compound & space group & method & E$_{form}$ [eV/atom] \\
\hline
HfSn$_2$Se$_5$Te & Cm, #8 & rVV10 & -0.54 \\
Ge$_3$Pb$_{11}$ & R3m, #160 & rev-vdW-DF2 & 0.28 \\
Na$_2$TlTaSe$_4$ & I-42m, #121 & r²SCAN+D3(BJ)-ATM & -1.01 \\
CaPd$_2$Au$_4$ & I4/mmm, #139 & GGA-PBEsol & -0.41 \\